| Compound | Case | Theory | Se 4p component of the MO emptied upon vertical ionization [%] | F 2p component of the MO emptied upon vertical ionization [%] | r_rms of the orbital vacated on vertical ionisation [Å] |
|---|---|---|---|---|---|
| gaseous SeF2 | name: selenium difluoride | ωB97M-V//ωB97X-D3(BJ) | 82 | 17 | 1.4 |